First-principles data

Ca3Au2Si3 (space group Cmcm) by r2SCAN -> nearest neighbours (Si–Si) 2.30 Å, nearest neighbours (Au–Si) 2.50 Å, nearest neighbours (Ca–Si) 3.06 Å, nearest neighbours (Ca–Au) 3.08 Å
Ba2Au2SnAs (space group P-6m2) by r2SCAN -> magnetisation 0.017 T, spin polarisation at Fermi level -55 %
TiIrZnGa (space group F-43m) by r2SCAN shifted to the HSE06 gap -> refractive index at long wavelengths 4.82, electronic permittivity 23.3, refractive index at 589 nm 6.78, onset of direct absorption at 1 per μm 1.12 eV, calculated onset above band gap 0.43 eV, onset of direct absorption at 10 per μm 1.59 eV
Ta3Nb4Au2 (space group C2/m) by r2SCAN -> elastic constant (C44) 76.1 GPa, elastic constant (C55) 73.3 GPa, elastic constant (C66) 68.2 GPa, elastic constant (C15) -9.5 GPa, elastic constant (C25) 5.4 GPa, elastic constant (C35) 10.8 GPa